Calculated properties

1. Hf3InN4 (Pm-3m): PBE mean atomic volume 12.1 Å³ per atom